ordered MoSe0.75Te1.25 in Pm, #6, under 8 GPa | LDA (remark: doubtful: the average over energy may be far from the value at the Fermi level itself, and can even change the other way) | near-Fermi-level density of states (DOS, window half-width ≈ 0.4 eV) 0.344 states/eV per atom
Ni3Au3Sn2 in R-3m | r²SCAN+rVV10 (remark: doubtful: it includes the strain energy of another functional's geometry) | E_f 0.0 eV per atom
CdI2-type hafnium(IV) sulfide, -1% uniaxial deformation along [1-100] | PBE+D3(BJ) | lattice parameter a 3.573 Å | unit-cell parameter c 5.764 Å | density 6.284 g/cc | avg. NN distance rNN 2.528 Å | shortest Hf–neighbor distance in the first coordination shell 2.528 Å | maximum distance from Hf to its first-shell neighbors 2.535 Å; vs experiment: unstrained HfS2 (P-3m1): density = 6.03 g/cm³; unstrained HfS2 (octahedral coordination, P-3m1): a = 3.635, c = 5.837 Å
ordered InP0.5As0.5 in Pmn2_1, #31, +1% uniaxial deformation along [100] | PBE | lattice parameter a 4.326 Å | cell length b 8.584 Å | unit-cell parameter c 6.016 Å | density 4.987 g/cc | avg. NN distance rNN 2.601 Å | shortest In–neighbor distance in the first coordination shell 2.580 Å